DFT results

Ba7Ca16BeBr48 (space group P31m) by r2SCAN0 -> enthalpy of formation -2.39 eV atom⁻¹
B5 Tl1 Zr3 (space group R-3m), spin polarisation off by DFT-r2SCAN -> enthalpy of formation -0.88 eV atom⁻¹
Ba1 Cd1 Se2 (space group Pnma) by LAK -> enthalpy of formation -1.55 eV atom⁻¹
Al3 Ge1 Ni4 (space group R3) by DFT-r2SCAN -> enthalpy of formation -0.54 eV atom⁻¹